Within SevenNet-0 (machine-learned potential), rhombohedral zinc germanium nitride (R3m) is found to have a formation energy per atom of -0.08 eV per atom.
orthorhombic Zn2NCl (010) (Pna21) (10.9 Å film) was studied in DFT (PBEsol), where its electron affinity χ equals 4.15 eV.
Within PBE+D3(BJ), monoclinic ordered W0.5Mo0.5S2 (Cm) (remark: doubtful) is found to have an electron effective mass of 0.58 m₀.
Zinc substituting for platinum (Zn_Pt) in Cu3Au-type PtNi3 (1 in 8) was studied in DFT (PBE), where its D(E) averaged from about 0.4 eV below to about 0.4 eV above E_F equals 1.501 states/eV per atom, its degree of spin polarisation around E_F equals -52.50 %, its total spin moment m_s of the cell equals 16.9 Bohr magnetons and its largest atomic spin magnetic moment equals 0.634 Bohr magnetons.
cubic thallium hexachlorostannate (111) (Fm-3m) (11.9 Å film) was studied in DFT (PBE), where its electron affinity χ equals 4.74 eV.
rhombohedral ordered AlP0.75As0.25 (11-20) (R3m) (7.9 Å film) was studied in hybrid DFT (HSE06), where its IP equals 6.12 eV.
Within DFT (LDA), neutral zirconium on the nickel site (Zr_Ni) (next to 1 Hf, 4 Sn and 3 Zr) in rhombohedral HfZrNi2Sn2 (R3m) (24-atom cell, from the pure elements) is found to have a formation energy E_f of 6.19 eV.
Within DFT (PBEsol), monoclinic Dy2TaNbO8 (P2) (remark: doubtful: the cells may be in different spin or electronic states, so their differences needn't come from the stated change) is found to have a mean interatomic distance between tantalum and its 6 nearest neighbouring atoms of 2.014 Å.